Computed values

We ran GGA-PBEsol on YTiGe (space group I4/mmm) and found that its ω_p for majority-spin electrons is 2.4 eV, its Fermi-level DOS of majority-spin electrons is 0.41 per eV per atom, its electron-phonon coupling strength in the majority-spin channel is 0.49, its spin-resolved λ_tr for the majority channel is 0.51, its Drude plasma energy ħω_p in the minority-spin channel is 1.7 eV and its N(E_F) for minority spin is 0.65 per eV per atom.